## tetragonal YCoB (P4/nmm, tetragonal)
r2SCAN+rVV10 results
single-crystal elastic constant C11: 255 GPa
single-crystal elastic constant C12: 56.5 GPa
single-crystal elastic constant C13: 44.8 GPa
single-crystal elastic constant C33: 127 GPa
single-crystal elastic constant C44: 50.9 GPa
single-crystal elastic constant C66: 113 GPa

## Ca2Zn4InAl3 (P-4m2)
r2SCAN meta-GGA results
bare plasma frequency ωpl: 5.95 eV
Fermi velocity vF (rms): 8.94 ×10⁵ m/s
product of resistivity and mean free path: 12.9 ×10⁻¹⁶ Ω m²
minimum plasma frequency: 5.52 eV
ħω_p (max): 6.15 eV
ρ × λ (best axis): 12.0 ×10⁻¹⁶ Ω m²

## monoclinic K3Ce2TiSe6 (C2/m, monoclinic)
r2SCAN+rVV10 shifted to the HSE06 gap results
static refractive index n(0): 2.20
high-frequency dielectric constant: 4.82
n at 589 nm: 2.35
static electronic birefringence: 0.169
birefringence Δn at 589 nm: 0.252
photon energy hν at the 1 per micron onset of direct absorption: 2.25 eV

## trigonal MnInPaO6 (P312, trigonal)
HSE06 hybrid DFT results
calculated direct gap Eg^dir: 3.64 eV
calculated fundamental gap including spin–orbit effects: 3.37 eV

## orthorhombic Ca3MnN4 (Pmn2_1, orthorhombic)
r2SCAN meta-GGA results
μ_0M_s: 0.094 T
electron spin polarisation at εF: 100 %

## cubic Mg2CuAu (Fm-3m, cubic)
r2SCAN meta-GGA results
nearest-neighbour Mg–Au distance: 2.77 Å
nearest-neighbour Mg–Cu distance: 2.77 Å

## tetragonal Co2RhIr (P4mm, tetragonal)
r2SCAN meta-GGA results
shortest Co–Co bond length: 2.41 Å
nearest-neighbour Co–Rh distance: 2.59 Å
nearest-neighbour Co–Ir distance: 2.60 Å

## monoclinic BaVO2(AsO4) (P2_1/c, monoclinic)
r2SCAN meta-GGA results
4p orbital population per As atom (occupied states): 1.2
DOS-weighted average of E − E_VBM over occupied As 4p states: -4.39 eV
2p orbital population per O atom (occupied states): 4.9
DOS-weighted average of E − E_VBM over occupied O 2p states: -2.07 eV